{"formula": "Bi2CaS4", "sg": "Cmcm, no. 63", "xc": "r2SCAN+rVV10", "elastic modulus c11 [GPa]": 122, "elastic modulus c12 [GPa]": 44.7, "elastic modulus c13 [GPa]": 35.1, "elastic modulus c22 [GPa]": 99.5, "elastic modulus c23 [GPa]": 51.6, "elastic modulus c33 [GPa]": 101}
{"formula": "CaMg3Si4O12", "sg": "C2", "xc": "r2SCAN meta-GGA", "elastic modulus c46 [GPa]": 10.8}
{"formula": "RhMnLa2Si4", "sg": "Amm2, no. 38", "xc": "r2SCAN meta-GGA", "elastic modulus c11 [GPa]": 166, "elastic modulus c12 [GPa]": 65.0, "elastic modulus c13 [GPa]": 76.3, "elastic modulus c22 [GPa]": 175, "elastic modulus c23 [GPa]": 68.5, "elastic modulus c33 [GPa]": 187}
{"formula": "Heusler Zn2MgY", "xc": "r2SCAN meta-GGA", "elastic modulus c11 [GPa]": 105, "elastic modulus c12 [GPa]": 46.2, "elastic modulus c44 [GPa]": 54.1}
{"formula": "Sc2YSb", "sg": "Cmcm, no. 63", "xc": "r2SCAN+rVV10", "elastic modulus c44 [GPa]": 45.9, "elastic modulus c55 [GPa]": 71.4, "elastic modulus c66 [GPa]": 46.0}
{"formula": "Pd8Si2P", "sg": "C2/m, no. 12", "xc": "r2SCAN meta-GGA", "elastic modulus c46 [GPa]": 21.0}
{"formula": "SrNi(SO4)2", "sg": "R-3", "xc": "r2SCAN+U", "elastic modulus c15 [GPa]": 1.6}
{"formula": "Rh2Sr5", "sg": "C2/c, no. 15", "xc": "r2SCAN meta-GGA", "elastic modulus c44 [GPa]": 19.2, "elastic modulus c55 [GPa]": 17.7, "elastic modulus c66 [GPa]": 10.5, "elastic modulus c15 [GPa]": 0.3, "elastic modulus c25 [GPa]": -3.0, "elastic modulus c35 [GPa]": -3.4}
{"formula": "AlAu2Sr2", "sg": "C2/m, no. 12", "xc": "r2SCAN meta-GGA", "elastic modulus c46 [GPa]": 3.7}
{"formula": "YSeO3F", "sg": "P21/c, no. 14", "xc": "r2SCAN meta-GGA", "elastic modulus c44 [GPa]": 42.7, "elastic modulus c55 [GPa]": 32.5, "elastic modulus c66 [GPa]": 41.6, "elastic modulus c15 [GPa]": -7.3, "elastic modulus c25 [GPa]": -12.8, "elastic modulus c35 [GPa]": -12.3}
{"formula": "Ga5CoSc", "sg": "P4/mmm, no. 123", "xc": "r2SCAN meta-GGA", "elastic modulus c11 [GPa]": 203, "elastic modulus c12 [GPa]": 40.4, "elastic modulus c13 [GPa]": 66.8, "elastic modulus c33 [GPa]": 192, "elastic modulus c44 [GPa]": 58.7, "elastic modulus c66 [GPa]": 47.7}
{"formula": "W2CrAlO8", "sg": "P2/c, no. 13", "xc": "r2SCAN+U", "elastic modulus c11 [GPa]": 390, "elastic modulus c12 [GPa]": 148, "elastic modulus c13 [GPa]": 168, "elastic modulus c22 [GPa]": 380, "elastic modulus c23 [GPa]": 184, "elastic modulus c33 [GPa]": 318}